First-principles data

compound, space group, case, theory, remark, result
zinc blende GaN with Lu on 33.3% of the cation sites, -, "stress-free, one quasi-random Ga32Lu16N48 cell", DFT (PBEsol), not checked against measurements, cell length a 4.692 angstrom
pristine tungsten (110) substrate, -, "surface W atom (bonded to 10 W, and to 3 C of the adsorbate; level with the adsorbate-free surface's top heavy atom) beside intact adsorbed PhSH, surface coverage 0.88 nm⁻²", r2SCAN on r2SCAN+rVV10 geometries, "at best metastable, as a reacted form is lower", "ground-state partial charge on W from Bader analysis 0.34 e; W Bader charge (core-hole state, incl. hole charge) -0.26 e"
added aluminum atom in amorphous SiOₓ at x = 1.5, -, "charge state q = +3, lowest-energy site per supercell, averaged over supercells", DFT (r2SCAN), the glass is a bond-switching model, total magnetization 0 μB
cubic Laves phase ScAl2, -, after r2SCAN structural relaxation, LAK + Boltzmann transport with a constant relaxation time, the same calculation in r2SCAN missed its lab check on Hall coefficients for a constant mean free path, ordinary Hall coefficient R_0 in the weak-field limit at 295 K (negative for electron-like carriers) 4.08 ×10⁻¹⁰ m³/C
reaction Sc(acac)3* → Sc(acac)2* + acac* on Al/Sc-terminated Al3Sc(111), -, acac: acetylacetonate, r2SCAN+rVV10//rev-vdW-DF2, the same calculation in rev-vdW-DF2 missed its lab check; DFT didn't follow the whole path, activation energy (E_a) relative to the adsorbed reactant state 0.72 eV; transition-state energy relative to the gas-phase reactant -2.38 eV
gas-phase reaction SnMe3(hmds) → SnMe3 + hmds, -, hmds: bis(trimethylsilyl)amido, a collision-limit estimate on CCSD(T)//PBE0-D3(BJ), not checked against measurements, "upper-bound log10 k(p→∞) at 200 °C, with k in s⁻¹ -18.5; upper-bound log10 k(p→∞) at 300 °C, with k in s⁻¹ -11.7; upper-bound log10 k(p→∞) at 400 °C, with k in s⁻¹ -6.9"
Ge, Fd-3m, "Te on Ge's site at the extrinsic stacking fault on (111), charge 0", HSE06 on r2SCAN geometries (VASP), not checked against measurements; the reference site may not be converged; a lower structure may be missing, "segregation energy at the site closest to the fault plane (negative = bound) -0.386 eV; minimum segregation energy among sites near the fault, negative if attractive -0.381 eV"
gaseous Ge(NH2)3, -, name: triamidogermanium, binary-encounter-Bethe (BEB) theory on Hartree-Fock orbitals with an ωB97M-V threshold, not checked against measurements, total cross section for ionization by electron impact at 50 eV 10.4 Å²; total cross section for ionization by electron impact at 70 eV 11.0 Å²; total cross section for ionization by electron impact at 100 eV 10.7 Å²; total cross section for ionization by electron impact at 200 eV 8.50 Å²; total cross section for ionization by electron impact at 500 eV 4.98 Å²; total cross section for ionization by electron impact at 1000 eV 3.02 Å²
InGaZnO4 (amorphous), -, "O atom (bonded to 2 In and 1 Ga at 1.81 to 2.29 Å), quenched structure 3, no defects", LAK on r2SCAN geometries, such values missed their lab check; a learned potential made the glass, ¹⁷O C_Q 4.21 MHz
"Si3H8* dissociation to SiH3SiHSiH3* + H* over Cl-precovered (10.3 nm⁻²), Si-terminated C54-TiSi2(111)", -, 1.36 nm² surface supercell, harmonic transition-state theory on r2SCAN+rVV10//rev-vdW-DF2, "the same calculation in rev-vdW-DF2 missed its lab check on clean surfaces' barriers; the layer has a lower arrangement that the search missed; the surface itself rearranges; counts from the reactant's rearranged layer; the top may be too high, as its layer is in a higher form than the reactant's; may include a further rebuilding of the surface", "log10 γ (reaction probability per gas-phase collision with the surface, no blocking by the layer, 300 °C) -21.3"
acid dissociation [MoO2(C2H4NO2)(C2H5NO2)(OH)] ⇌ [MoO3(C2H4NO2)(C2H5NO2)]⁻ + H⁺ in water, -, "ligand, in any protonation state: glycinate", ωB97M-V/SMD//B3LYP-D4 with 12 explicit outer waters plus a DLPNO-CCSD(T) correction found without them, the same calculation in ωB97M-V/SMD missed its lab check; the method's mean absolute error on like measurements is 1.9 log units, acid ionization constant (pK_a) at 25 °C 1.9
monoclinic HfO2, -, "substitutional phosphorus on the oxygen site, 3-coordinate O site, mean O–Hf bond length 2.08 Å, spin-only moments 1 μB (charge 0) and 0 μB (charge -1)", HISS, one charge is never the lowest (negative U), mass-weighted structural difference ΔQ = (Σ m_i ΔR_i²)^½ between charge states 0 and -1 2.21 amu^½ Å; largest shift in atomic position between the relaxed 0 and -1 charge states 0.16 angstrom
"AlN, layered hexagonal, buckling suppressed by constraint, cation-site dopants Mg (12.5%) and Zr (12.5%)", -, "cell and ions relaxed to zero stress, single Al36Mg6Zr6N48 SQS cell", r2SCAN+rVV10, -, ECN(N) 4.5; mean interatomic distance from N to its bonded neighbors 1.985 angstrom
orthorhombic NiSi, "Pnma, No. 62", substitutional tungsten on the nickel site, LAK + defect scattering theory, not checked against measurements, Tr(Δρ_0)/(3c) (c → 0) 23.5 μΩ cm per at.%
adsorbate layer of NH on CoSi2(111) with Si termination, -, 1.12 nm² surface supercell, optB88-vdW//rev-vdW-DF2, not checked against measurements; the surface itself rearranges, "ΔE_f per adsorbate at 3.6 nm^-2 vs. NH3(g) and H2(g), mean -0.17 eV; ΔE_f per adsorbate at 9.9 nm^-2 vs. NH3(g) and H2(g), mean -0.11 eV; ΔE_f per adsorbate at 10.8 nm^-2 vs. NH3(g) and H2(g), mean -0.09 eV; ΔE_f per adsorbate at 11.7 nm^-2 vs. NH3(g) and H2(g), mean -0.06 eV; ΔE_f per adsorbate at 15.2 nm^-2 vs. NH3(g) and H2(g), mean 0.01 eV"
dissociation of MoO(H2O)N* into MoON* and H2O* on Mo/N-terminated β-Mo2N(001), -, -, rev-vdW-DF2, this method puts whole depositions too far uphill, reaction energy with each species adsorbed separately 0.20 eV